Relaxed structures from a DFT study of Al on Zr's site near the interface of amorphous ZrO2 on amorphous Al2O3

They can include metastable forms and reference structures, such as a clean host or a free molecule. Learned potentials proposed many of the starting structures, and made any amorphous part.

A periodic cell (Al53O158Zr39, charge -1), relaxed in HSE06:
250
Lattice="11 0 0 0 11 0 0 0 23.5601" pbc="T T T"
Al 3.268 7.128 0.101
O 0.7 4.497 0.157
Zr 0.012 6.548 0.167
Zr 4.615 2.219 0.43
Zr 1.096 9.458 0.431
O 9.599 3.059 0.535
O 7.127 7.258 0.503
O 2.283 0.139 0.608
O 3.72 5.4 0.558
Zr 8.112 1.759 0.838
O 10.096 8.272 1.061
Zr 8.04 8.919 1.056
Zr 4.476 9.962 1.073
O 1.655 7.536 1.27
O 4.366 7.747 1.442
O 8.601 10.922 1.406
O 7.392 4.986 1.622
O 0.859 1.945 1.698
O 6.311 9.809 1.755
Zr 5.293 5.755 1.93
O 4.325 1.05 2.004
O 4.981 3.638 2.005
O 10.228 5.847 2.106
Zr 10.987 3.81 2.174
O 0.751 9.774 2.418
O 6.936 1.564 2.591
O 3.309 9.845 2.708
Zr 2.101 0.598 2.799
Zr 10.611 8.02 3.079
O 8.48 8.9 3.102
O 1.546 4.285 3.178
Zr 2.936 7.911 3.278
Zr 8.249 5.311 3.431
O 3.861 6.109 3.375
O 6.59 6.649 3.422
Zr 7.416 10.735 3.503
Zr 5.175 2.371 3.596
O 9.474 3.598 3.574
O 1.214 7.054 3.945
O 3.278 1.643 4.122
O 9.084 0.735 4.172
O 6.947 3.881 4.247
O 9.374 6.911 4.383
O 1.034 0.687 4.511
O 6.047 9.495 4.452
O 4.419 3.936 4.67
Zr 2.648 4.945 4.664
Zr 7.459 7.925 4.868
Zr 8.375 2.479 5.022
O 10.85 8.924 4.984
O 6.503 1.415 5.128
O 3.417 8.361 5.148
Zr 10.399 10.817 5.512
O 8.392 9.72 5.559
O 7.561 5.926 5.681
O 1.884 3.344 5.775
Zr 2.374 1.337 6.05
Zr 5.795 4.808 5.984
O 4.19 0.308 6.085
Zr 10.952 7.12 6.089
O 1.662 5.907 6.22
Zr 4.766 9.358 6.206
O 10.063 1.888 6.283
O 10.297 5.146 6.369
O 4.202 5.96 6.473
O 7.911 3.408 6.745
O 6.541 8.264 6.657
O 1.256 10.861 6.82
O 4.926 3.278 7.117
Zr 5.704 1.349 7.284
Zr 0.841 4.088 7.354
Zr 8.553 5.242 7.498
O 1.109 8.077 7.48
Zr 7.799 9.709 7.536
O 9.854 10.418 7.491
O 7.741 0.813 7.605
O 9.391 7.318 7.604
Zr 2.903 6.937 7.748
O 6.484 5.26 7.928
O 5.825 10.347 7.884
O 3.784 8.734 8.013
O 1.665 2.308 8.104
Zr 9.458 1.667 8.211
O 3.897 0.938 8.482
O 10.115 3.698 8.512
Zr 0.652 9.867 8.474
O 1.636 5.441 8.614
Zr 5.215 4.181 9.025
O 6.035 2.307 9.079
O 10.615 0.606 9.543
Al 2.835 1.973 9.456
O 8.609 5.595 9.511
O 4.217 6.042 9.477
O 8.318 9.28 9.465
Zr 4.225 10.298 9.702
O 3.36 3.636 9.777
O 2.082 10.185 9.802
Zr 9.396 7.464 9.913
O 8.546 2.406 9.998
O 0.012 8.636 10.048
O 5.712 8.667 10.217
O 2.355 7.338 10.326
Zr 2.3 5.252 10.53
O 5.911 0.157 10.645
Zr 9.687 4.176 10.644
O 0.837 3.896 10.783
Zr 6.779 1.968 10.894
O 3.378 1.158 10.964
O 5.931 3.956 10.956
Zr 4.462 7.339 11.077
O 10.471 6.132 11.174
Zr 7.215 9.641 11.161
Zr 10.256 0.733 11.507
Zr 1.553 8.925 11.527
O 3.637 9.152 11.511
O 8.369 7.901 11.575
O 8.166 0.493 11.875
O 1.069 1.38 12.046
O 10.054 2.709 12.079
O 8.298 4.549 12.194
O 3.326 5.911 12.233
O 6.154 6.579 12.187
Al 6.563 4.857 12.285
Al 0.798 3.14 12.399
O 10.904 10.011 12.353
Al 2.751 1.168 12.642
O 6.574 2.228 12.931
Al 10.752 6.293 12.922
O 1.174 7.39 13.013
Al 7.53 7.396 13.116
O 6.954 9.162 13.149
O 0.487 4.72 13.321
O 2.279 2.974 13.434
O 2.109 10.433 13.377
O 4.252 0.67 13.621
Al 8.158 1.422 13.58
O 9.079 6.427 13.741
Al 2.781 6.611 13.816
O 9.816 0.756 13.881
Al 8.431 4.62 14.138
O 6.641 4.675 14.055
O 3.584 8.21 14.145
Al 0.367 10.711 14.062
Al 5.6 1.58 14.255
Al 3.603 10.06 14.354
O 8.737 2.896 14.472
O 7.002 0.517 14.679
O 4.4 5.892 14.682
Al 1.539 4.069 14.818
Al 6.865 9.743 14.825
O 6.778 7.369 14.896
O 0.867 1.228 15.093
Al 10.259 2.137 15.152
O 1.961 5.819 15.239
Al 4.927 7.565 15.188
Al 5.404 4.622 15.294
O 5.199 9.541 15.422
O 10.848 9.677 15.417
O 5.23 2.81 15.509
O 10.895 3.797 15.614
O 8.243 9.207 15.8
O 3.145 10.876 15.885
O 8.458 5.228 15.976
Al 8.229 7.322 16.05
O 2.454 3.206 16.141
Al 2.234 1.373 16.182
O 10 7.097 16.39
O 9.626 1.219 16.518
Al 9.344 10.422 16.54
Al 10.262 5.188 16.636
Al 0.072 8.471 16.687
O 4.343 7.383 16.848
O 5.855 4.877 17.046
Al 2.256 6.244 16.98
Al 4.377 10.327 17.135
Al 5.505 2.422 17.289
O 1.641 7.921 17.331
O 5.304 0.755 17.501
O 7.251 2.859 17.505
Al 7.644 4.668 17.497
O 0.722 5.521 17.569
O 7.373 7.159 17.652
Al 8.487 1.649 17.755
O 10.352 9.698 17.825
O 8.021 10.969 17.812
O 2.463 1.551 17.906
Al 2.535 3.387 17.949
Al 5.634 7.633 17.989
O 9.586 4.385 18.135
O 3.191 5.181 18.059
O 5.549 9.356 18.173
O 2.98 10.075 18.345
O 4.402 3.171 18.565
Al 4.898 4.982 18.619
Al 2.15 8.661 18.867
Al 6.878 10.244 18.894
O 1.167 3.54 19.143
Al 0.144 5.034 19.234
O 7.597 5.111 19.241
O 9.089 2.059 19.326
O 5.316 6.583 19.344
Al 2.678 0.505 19.407
Al 7.999 6.955 19.447
Al 10.691 10.375 19.429
O 0.854 0.632 19.735
O 9.724 6.854 19.681
O 7.642 8.842 19.691
Al 8.794 3.838 19.781
O 0.687 8.979 19.835
O 1.115 6.225 20.187
O 3.038 7.913 20.168
O 6.679 0.412 20.29
O 2.75 1.989 20.448
Al 0.998 2.301 20.399
O 5.319 4.434 20.448
Al 3.963 3.214 20.575
Al 0.008 7.547 20.605
O 9.449 10.795 20.582
Al 8.237 1.276 20.725
O 3.725 10.616 20.739
O 10.24 4.215 20.754
Al 2.683 6.303 21.021
O 7.809 3.04 21.062
Al 5.703 6.075 21.173
O 7.245 6.955 21.163
Al 5.24 0.268 21.446
O 2.962 4.513 21.355
Al 7.226 8.69 21.399
Al 3.939 8.869 21.397
O 5.04 2.221 21.607
O 5.639 9.355 21.696
Al 6.357 3.451 21.864
O 4.301 6.939 21.937
O 0.439 2.394 22.11
O 0.041 8.041 22.311
Al 9.501 10.629 22.334
O 8.437 1.012 22.497
Al 10.316 3.83 22.571
O 6.368 5.064 22.594
O 8.375 9.295 22.589
O 1.931 6.336 22.671
O 9.385 5.471 22.972
Al 2.466 4.535 23.121
O 3.099 8.918 23.064
O 0.034 10.935 23.098
O 5.039 0.328 23.226
Al 1.24 1.523 23.525
O 6.554 2.676 23.52
O 2.746 2.765 23.454
Al 7.716 5.691 23.551

A periodic cell (Al105O316Zr79, charge +1), relaxed in HSE06:
500
Lattice="11 11 0 -11 11 0 0 0 23.5601" pbc="T T T"
Al 3.293 18.128 0.076
O 0.736 4.5 0.154
Zr 0.025 6.521 0.225
O 0.727 15.504 0.153
Zr 0.034 17.551 0.168
Zr 1.175 9.484 0.305
Zr -6.371 13.223 0.412
Zr 4.638 13.205 0.422
Zr 1.09 20.447 0.391
O -1.379 3.048 0.549
O 3.878 5.33 0.507
O -4.016 7.209 0.477
O 7.144 7.243 0.496
O 2.334 11.163 0.491
O -1.383 14.075 0.513
O 3.759 16.41 0.548
O -8.706 11.123 0.578
Zr -2.884 12.796 0.774
Zr 8.123 12.763 0.814
Zr -3.063 8.864 1.036
Zr 8.051 8.9 1.031
Zr -6.565 9.973 1.036
O -1.163 8.08 1.051
Zr 4.502 9.988 1.068
O -0.896 19.268 1.062
O 1.66 18.55 1.261
O -6.64 7.763 1.428
O -2.476 10.929 1.358
O 8.592 10.923 1.439
O 1.345 7.659 1.454
O 4.357 7.662 1.484
O -3.572 4.973 1.579
O 0.904 12.958 1.642
O -3.592 15.963 1.569
O 0.87 1.916 1.68
O -4.75 9.801 1.764
O 6.316 9.758 1.751
Zr -5.63 5.782 1.874
Zr 5.343 5.687 2.003
O -6.68 12.041 1.988
O 4.337 11.997 1.98
O -6.002 14.618 2.049
O 5.002 14.61 2.002
O -0.785 5.681 2.091
O -0.784 16.835 2.107
Zr -0.012 3.763 2.227
O 0.585 9.986 2.215
Zr 0.069 14.809 2.161
O 0.723 20.812 2.388
O -4.057 12.63 2.529
O 3.174 9.775 2.607
O 6.951 12.552 2.604
O -7.708 9.839 2.695
Zr 2.061 11.587 2.736
Zr -8.927 11.567 2.757
Zr -0.334 8.231 2.926
O 8.5 8.898 3.107
O -2.492 9.021 3.089
O 1.625 15.33 3.133
Zr -0.363 19.078 3.091
Zr 2.983 18.888 3.233
O 1.549 4.197 3.31
O -4.283 6.73 3.316
Zr 2.988 7.843 3.275
Zr -2.644 16.336 3.311
Zr -2.673 5.356 3.357
O 3.873 6.018 3.427
Zr -3.568 10.803 3.364
O 3.959 17.103 3.367
O -4.33 17.636 3.443
Zr 7.502 10.746 3.462
O -1.45 14.592 3.547
O -1.495 3.597 3.643
Zr -5.814 13.304 3.577
Zr 5.211 13.36 3.593
O 1.203 7.117 3.943
O 1.242 18.102 3.907
O 3.326 12.543 4.1
O -7.738 12.637 4.094
O 6.973 14.942 4.193
O -1.523 7.006 4.293
O -1.966 11.723 4.255
O 9.084 11.768 4.264
O -3.907 15.001 4.272
O 0.99 11.75 4.44
O -1.633 17.918 4.423
O -4.82 9.617 4.479
O 6.081 9.601 4.458
O -9.948 11.662 4.511
Zr 2.767 4.77 4.73
O -6.458 14.838 4.727
O 4.45 14.877 4.716
Zr 2.73 15.973 4.662
Zr -3.452 7.986 4.83
O 0.005 9.077 4.831
Zr 7.456 7.936 4.915
Zr -2.573 13.546 5.016
O -0.127 19.958 5
O -7.486 8.355 5.099
O 3.514 8.405 5.097
O -4.48 12.52 5.095
Zr 8.363 13.546 5.11
O 6.498 12.524 5.24
Zr -0.589 10.837 5.543
Zr 10.43 10.847 5.548
O 8.465 9.684 5.619
O -3.425 6.04 5.651
O -2.376 9.54 5.735
O 1.863 14.387 5.682
Zr 0.162 7.172 5.754
Zr 2.359 12.4 5.941
O -3.552 17.066 5.943
O 1.975 3.262 6.03
Zr -8.536 12.275 5.98
Zr 5.893 15.767 5.951
O 1.705 5.851 6.126
O -6.704 11.317 6.071
Zr -5.129 15.713 6.088
Zr -0.098 18.117 6.096
Zr -6.161 9.343 6.173
Zr 4.803 9.496 6.16
O 1.591 16.896 6.164
O -0.894 12.977 6.3
O -0.93 2.062 6.352
O 4.157 11.452 6.361
O -0.799 16.124 6.365
O 4.144 16.89 6.414
O -0.763 5.482 6.475
O 4.203 5.857 6.495
O -4.458 8.292 6.62
O -3.289 3.643 6.68
O 6.509 8.416 6.675
O 1.32 10.857 6.745
O -3.219 14.424 6.741
O -9.717 10.928 6.864
Zr -5.156 12.343 7.211
O -6.169 14.168 7.161
O 4.958 14.315 7.214
Zr 0.777 15.102 7.242
Zr 0.634 4.159 7.308
O 1.084 8.056 7.378
O 1.132 19.071 7.436
O 9.927 10.484 7.535
O -3.157 11.75 7.509
Zr 5.834 12.485 7.471
Zr -2.55 5.444 7.581
Zr -3.113 9.559 7.631
Zr 7.849 9.831 7.565
O -1.006 10.473 7.613
Zr -2.517 16.247 7.57
Zr 2.921 6.866 7.712
O 7.875 11.925 7.714
Zr 2.902 17.896 7.665
O -1.553 18.267 7.673
O -4.581 5.43 7.937
O -2.047 7.622 7.937
O 3.767 8.747 7.95
O -5.14 10.361 7.941
O 5.856 10.435 7.943
O 1.654 13.305 7.938
O -7.176 8.698 7.953
O -4.618 16.073 8.109
Zr -1.481 12.617 8.212
O -7.282 11.849 8.269
Zr -1.221 1.658 8.377
O 0.993 2.435 8.449
O -1.184 3.916 8.433
Zr 0.798 9.844 8.395
O -0.914 14.681 8.53
Zr 0.721 20.825 8.503
O 1.532 5.455 8.563
O 1.614 16.417 8.557
O 4.119 12.088 9.044
Zr 5.2 15.279 9.02
O -4.97 13.21 9.065
Zr -6.032 15.007 9.064
O 6.28 13.489 9.239
O 4.083 6.035 9.412
O 8.361 9.243 9.442
O 4.157 17.07 9.444
Zr 4.346 10.091 9.537
Zr -6.719 10.172 9.548
O -0.073 11.838 9.559
O -7.524 12.268 9.623
O -2.408 16.573 9.567
O -0.213 0.399 9.688
O -2.457 5.736 9.65
O -2.596 9.583 9.668
O 2.211 10.513 9.748
O -8.807 10.064 9.799
Zr 2.259 12.798 9.816
O 3.35 14.622 9.761
Al 1.993 2.356 9.936
Zr -1.56 18.446 9.898
O 3.074 3.784 10.029
Zr -1.596 7.646 9.968
O -2.383 13.236 10.042
O 5.788 8.547 10.148
O 0.071 8.816 10.053
O 0.067 19.57 10.055
O 2.275 7.487 10.204
O -5.241 8.608 10.163
O -1.761 2.298 10.288
O 2.366 18.335 10.367
Zr 2.287 16.266 10.479
Zr -1.427 4.273 10.581
Zr 1.993 5.5 10.565
Zr -1.321 15.132 10.614
O 0.675 3.814 10.736
O -5.213 11.145 10.738
O 0.955 14.701 10.685
O 5.828 10.978 10.755
Zr -4.24 12.927 10.891
Zr 4.506 7.275 11.003
Zr 5.506 12.93 11.049
O -5.184 14.854 10.955
O -0.347 6.189 11.087
Zr -6.521 7.305 11.104
O 5.668 15.081 11.07
O -0.439 17.006 11.122
Zr 7.296 9.635 11.165
Zr -3.861 9.661 11.234
O 3.662 9.132 11.406
O -7.276 9.121 11.516
Zr -0.799 11.756 11.467
O 3.618 12.65 11.519
Zr 1.616 19.925 11.523
Zr -0.801 0.855 11.573
Zr 1.58 8.992 11.569
O -9.318 12.642 11.62
O -2.573 18.866 11.581
O -2.594 7.962 11.652
O 1.233 12.379 11.8
O 8.255 11.357 11.901
O -2.869 11.497 11.929
O 6.161 6.506 12.126
O -0.858 13.682 12.107
O -2.745 15.412 12.12
O -2.68 4.437 12.186
O 3.255 6.024 12.168
O -4.794 6.586 12.206
Al -4.47 15.772 12.244
O 3.312 16.873 12.222
Al -4.425 4.852 12.295
O -0.089 10.089 12.345
O -0.022 21.116 12.269
Al 0.998 3.286 12.409
Al 0.842 14.139 12.387
O -0.477 2.476 12.819
Al -0.241 6.369 12.88
O 6.392 13.039 12.884
O -4.501 13.197 12.928
Al -0.231 17.255 12.881
O 1.138 7.529 12.983
Al 2.678 12.205 12.963
O 1.146 18.393 13.01
O 6.934 9.096 13.122
Al -3.483 18.338 13.075
O 0.763 4.925 13.162
Al -3.46 7.397 13.16
O -4.079 9.154 13.211
Al -8.583 12.23 13.261
O 0.578 15.718 13.259
O -8.929 10.347 13.39
O 2.072 10.445 13.434
Al 8.018 12.243 13.533
O 2.298 3.047 13.598
Al -2.908 12.392 13.604
O 2.151 13.869 13.579
O -1.897 6.358 13.689
O -6.894 11.722 13.696
O -1.925 17.323 13.671
Al 2.75 6.614 13.8
Al 2.753 17.561 13.807
O 4.168 11.642 13.864
O -1.206 11.754 13.867
O -4.365 4.616 14.046
O 9.666 11.498 14
O -4.379 15.661 14.021
Al 0.269 21.526 14.034
O -7.435 8.153 14.143
Al 0.29 10.662 14.107
Al -2.597 15.586 14.136
Al -2.578 4.524 14.174
O 3.525 8.204 14.155
Al -5.478 12.591 14.266
O -2.446 2.753 14.413
Al -7.437 9.987 14.389
Al 5.567 12.519 14.378
Al 3.555 10.01 14.466
O -2.31 13.865 14.459
O 4.373 5.883 14.631
O 6.927 11.415 14.707
O -4.077 11.52 14.7
O 4.392 16.838 14.685
O 1.011 1.163 14.766
Al -0.777 2.125 14.799
Al 6.838 9.636 14.823
Al 1.502 4.152 14.867
O -4.233 7.323 14.916
O 6.759 7.36 14.882
Al -4.191 9.753 14.87
Al 1.497 15.051 14.873
O 0.829 12.16 15.129
Al -0.779 13.115 15.139
Al -6.095 7.506 15.192
Al 4.882 7.548 15.184
O 1.949 16.788 15.249
O 1.946 5.874 15.265
Al -5.609 15.631 15.272
Al 5.417 15.59 15.314
O -0.235 3.89 15.367
O -5.863 9.522 15.424
O 5.164 9.475 15.442
O -0.224 9.624 15.433
O -0.124 20.586 15.43
O -5.837 13.837 15.502
O 5.232 13.789 15.575
O -0.168 14.794 15.563
O -2.818 9.202 15.838
O 8.256 9.181 15.787
O -7.952 10.816 15.907
O -2.579 5.196 15.963
O 3.055 10.776 15.998
O -2.583 16.212 15.958
Al -2.821 7.324 16.094
Al -2.791 18.316 16.05
O 2.256 3.166 16.189
Al -8.875 12.316 16.214
O 2.383 14.152 16.184
Al 2.177 12.313 16.255
O -1.175 1.288 16.428
O -1.052 7.086 16.401
Al 9.382 10.466 16.444
O -1.03 18.063 16.393
O -1.424 12.2 16.5
Al -0.779 5.181 16.602
Al -1.707 10.406 16.578
Al -0.778 16.172 16.63
Al 0.029 8.448 16.729
Al 0.041 19.424 16.738
O 4.294 7.341 16.845
O -6.672 7.354 16.853
Al 2.242 6.264 17.009
O -5.178 15.884 17.029
Al 2.24 17.214 16.993
Al -6.673 10.311 17.147
O 5.858 15.864 17.064
Al 4.345 10.296 17.204
Al -5.536 13.416 17.274
Al 5.547 13.381 17.344
O 1.6 7.92 17.384
O -5.75 11.75 17.431
O 1.624 18.887 17.351
Al -3.361 4.646 17.507
O 0.686 5.506 17.545
O 5.331 11.703 17.531
O 7.294 13.838 17.51
O -3.792 13.856 17.508
Al -3.39 15.671 17.497
O 0.694 16.492 17.553
O -3.648 18.134 17.633
O -3.653 7.147 17.678
O 8.077 11.055 17.696
Al -2.548 12.651 17.747
Al 8.651 12.719 17.667
O -0.675 9.694 17.849
O -3.016 10.968 17.82
O -0.658 20.721 17.793
O -8.601 12.514 17.918
Al 2.48 3.36 17.97
Al -5.394 7.62 18.007
Al 5.613 7.606 17.966
O 2.469 12.517 17.958
Al 2.532 14.358 17.975
O -1.434 4.352 18.095
O 3.142 5.16 18.064
O -1.455 15.362 18.112
O 3.18 16.147 18.064
O -5.477 9.348 18.174
O 5.564 9.326 18.16
O 2.983 10.047 18.433
O -8.041 10.063 18.367
O -6.649 14.151 18.532
Al 4.849 4.961 18.594
O 4.408 14.139 18.576
Al 4.89 15.958 18.624
Al 6.907 10.305 18.771
Al 2.114 8.65 18.92
Al -4.138 10.217 18.902
Al 2.131 19.646 18.872
O 1.143 14.533 19.136
O 1.127 3.544 19.151
O -3.39 5.103 19.248
Al 0.121 5.052 19.24
Al 0.123 16.039 19.23
O -3.413 16.125 19.245
O -1.844 2.048 19.306
O 5.278 6.564 19.312
O -1.899 13.037 19.304
O -5.707 6.564 19.355
Al -8.355 11.491 19.434
Al -2.961 17.984 19.394
Al -0.33 21.368 19.406
Al -3.001 6.933 19.458
Al -0.331 10.37 19.453
Al 2.666 11.493 19.468
O 7.712 8.9 19.591
O -1.24 17.826 19.63
O -1.266 6.831 19.688
O -3.369 8.819 19.69
Al -2.201 3.814 19.769
O -10.168 11.615 19.761
O 0.838 11.619 19.765
Al -2.222 14.824 19.761
O 0.66 19.968 19.818
O 0.653 8.971 19.876
O 1.102 6.216 20.246
O 3.018 7.913 20.219
O 6.7 11.416 20.232
O 1.119 17.21 20.187
O 3.027 18.91 20.168
O -4.344 11.402 20.274
Al 0.951 2.296 20.394
O -8.287 13 20.442
Al 0.974 13.302 20.389
O -5.712 15.415 20.405
O 5.325 15.411 20.439
O 2.727 12.995 20.475
O -1.591 10.765 20.585
O 9.44 10.786 20.569
Al -7.073 14.216 20.581
Al 3.961 14.201 20.585
Al 0.013 18.533 20.6
Al -0.012 7.538 20.654
O -7.295 10.623 20.749
Al -2.774 12.256 20.692
Al 8.254 12.264 20.682
O -0.781 15.207 20.741
O -0.772 4.212 20.752
O 3.726 10.634 20.783
O -3.226 14.004 21.001
O 7.801 14.007 21.018
Al 2.689 17.298 21.011
Al 5.781 6.065 21.067
Al 2.678 6.304 21.054
O -3.725 18.023 21.078
Al -5.302 6.056 21.17
O -3.756 6.94 21.173
Al 7.277 8.757 21.297
O 2.978 15.519 21.349
O 2.949 4.527 21.377
Al -3.799 8.677 21.392
Al -7.07 8.869 21.383
Al 3.985 8.894 21.368
Al -5.771 11.272 21.435
Al 5.282 11.271 21.425
O 5.68 9.374 21.625
O -5.987 13.224 21.601
O 5.046 13.201 21.601
O -5.377 9.359 21.686
Al 6.364 14.431 21.836
Al -4.657 14.451 21.81
O -6.693 6.941 21.93
O 4.401 6.927 21.889
O 0.43 2.396 22.113
O 0.444 13.41 22.102
Al -1.532 10.615 22.343
Al 9.509 10.636 22.315
O 0.056 19.042 22.306
O 0.094 8.042 22.363
O -2.572 12.019 22.469
O 8.443 12.015 22.483
O -4.54 16.078 22.471
Al -0.67 3.838 22.578
O -4.628 5.036 22.572
O -2.667 9.283 22.598
O 8.383 9.302 22.572
Al -0.667 14.845 22.559
O 1.946 17.338 22.669
O 2.047 6.39 22.786
O -1.603 5.474 22.958
O -7.907 8.917 23.046
O 0.037 10.908 23.039
O -1.583 16.491 22.956
Al 2.501 4.532 23.146
O 3.215 8.874 23.083
Al 2.499 15.549 23.117
O 0.036 21.939 23.086
O -5.94 11.344 23.219
O 5.113 11.312 23.219
O 2.782 13.783 23.434
Al 1.246 1.517 23.504
O 2.755 2.758 23.46
Al -3.28 5.692 23.504
Al 3.578 7.059 23.524
Al 1.294 12.558 23.47
O -4.455 13.723 23.487
O 6.569 13.671 23.506
Al -3.263 16.694 23.502
